DFT results

formula; symmetry; case; theory; work function [eV]
Hf2ZrNbN3; R3m; (11-20) surface, 4.8 Å film; DFT (LDA); 3.14
intermetallic Zr4CoPd; #124; (101) surface, 4.1 Å thick layer; DFT (LDA); 3.18
Ag2H2F5; Immm; (010) surface, 9.6 Å film; optPBE-vdW; 7.29
intermetallic Au8Ag3; -; (100)-cut slab, slab thickness ca. 13 Å, Miller indices {510} in the underlying cubic lattice, Pt substitution at the outermost Au positions; DFT-PBEsol; 5.14